Calculations on Cu$_{2}$Be$_{4}$S$_{3}$ (space group P-4m2) with PBE yield a ρ$_{calc}$ of 3.42 g/cc, an energy relative to the most stable decomposition products of 262 meV atom⁻¹, a cohesive energy of 3.94 eV atom⁻¹ and an electronic density of states at the Fermi level N(E$_{F}$) of 0.26 per eV per atom.